Computed values

## bare cubic TaN(100), distorted, C atom (bonded to 2 H, N and C; one of 4 alike) of intact adsorbed Hf(NEtMe)4, coverage 0.65 per nm²
PBEsol ΔSCF on r²SCAN+rVV10 geometries results
remark: its lab check passed, but had no case like this; the thin slab distorts; the surface is metastable, as it has a lower form; the slab is probably too thin, so it may be 0.4 eV off; the hole is probably overscreened in this small cell
C 1s BE (vs. E_F, one-point calibration to experiment): 286.43 eV

## adsorbate-free β-Si3N4(10-10), C atom (bonded to 3 H and C) of intact adsorbed EtOH, θ = 0.76 nm⁻²
r²SCAN ΔSCF on r²SCAN+rVV10 geometries results
remark: its lab check passed, but had no case like this; a bond of the surface opens
C 1s core ionization energy (relative to the vacuum level of the surface with no adsorbate, calibrated using one experimental peak): 291.30 eV

## clean NiSi(010) surface (indexed in Pnma with b as the shortest axis), C atom (bonded to H, C and N, and to Ni of the surface) of intact adsorbed pyrrole, θ = 0.89 nm⁻²
PBEsol ΔSCF on r²SCAN+rVV10 geometries results
remark: its lab check passed, but had no case like this; the thin slab distorts; the surface is metastable, as it has a lower form
C 1s BE (vs. E_F, one-point calibration to experiment): 285.53 eV

## (0001) face of ruthenium with 25% of its hcp hollows filled by oxygen in a 2×2 superstructure, C atom (bonded to 3 H and C; 2.6 Å above the adsorbate-free surface's top heavy atom; one of 2 alike) of intact adsorbed SiH2(NEt2)2, θ = 0.57 nm⁻²
RPBE ΔSCF on r²SCAN+rVV10 geometries results
remark: its lab check passed, but had no case like this; partly dissociated, with a bond stretched by over 18%; at best metastable, as a reacted form is lower; a bond of the surface opens
C 1s BE (vs. E_F, one-point calibration to experiment): 284.50 eV

## aminated m-HfO2(001) with 3.8 bridging NH2/nm² and 3.8 bridging OH/nm², C atom (in C4F5; bonded to 2 F and C; C-F 1.32 Å, C-C 1.33 Å) of reacted hexafluorobutadiene (split into C4F5 (on O) and F (on Hf)), θ = 0.95 nm⁻²
r²SCAN ΔSCF on r²SCAN+rVV10 geometries results
remark: its lab check passed, but had no case like this; the surface is metastable, as it has a lower form; other products may be lower; less sure, as electrons probably drifted into a level that the hole pulls down
C 1s core ionization energy (relative to the vacuum level of the surface with no adsorbate, calibrated using one experimental peak): 293.97 eV

## amorphous SiO2 with 4.1 F atoms/nm², C atom (in CF2; bonded to 2 F, and to O and Si of the surface) of reacted CF2 (inserted into a surface Si-O bond), θ = 0.69 nm⁻²
PBEsol ΔSCF on r²SCAN+rVV10 geometries results
remark: its lab check passed, but had no case like this; one small patch, and a learned potential made the glass; the surface is metastable, as it has a lower form; other products may be lower
C 1s core ionization energy (relative to the vacuum level of the surface with no adsorbate, calibrated using one experimental peak): 296.51 eV

## clean hexagonal 4H-SiC(11-20), C atom (bonded to 3 H and C; one of 2 alike) of intact adsorbed acetylacetone (enol), θ = 0.93 nm⁻²
r²SCAN ΔSCF on r²SCAN+rVV10 geometries results
remark: at best metastable, as a reacted form is lower
C 1s core ionization energy (relative to the vacuum level of the surface with no adsorbate, calibrated using one experimental peak): 289.50 eV
C 1s BE shift from the substrate signal: 1.69 eV
initial-state contribution to the C 1s core-level shift relative to the substrate peak: 0.10 eV
final-state contribution to the C 1s core-level shift relative to the substrate peak: 1.59 eV

## bare Ta(110), C atom (bonded to H, N and C, and to Ta of the surface; C-N 1.40 Å, C-C 1.43 Å, C-surface Ta 2.27 Å) of intact adsorbed pyridine, coverage 0.81 per nm²
RPBE ΔSCF on r²SCAN+rVV10 geometries results
remark: its lab check passed, but had no case like this
C 1s BE (vs. E_F, one-point calibration to experiment): 285.16 eV